Computed values

| formula | symmetry | case | functional | result |
|---|---|---|---|---|
| NaAs3O4I2 | Amm2 | at 8 GPa | DFT-HSE06 | computed E_gap 1.4 eV |
| Co2WAl2 | I4/mmm | - | DFT-HSE06 | net magnetic moment μ 0.8 μB/atom |
| Zn3CrO6 | R3 | - | DFT-r2SCAN | 50th-percentile optical transition energy 2.499 eV |
| antimony pentachloride | P63/mmc | at 0.5 gigapascals | r²SCAN+D3(BJ) | orientationally averaged effective hole mass (harmonic average) 3.562 m₀ |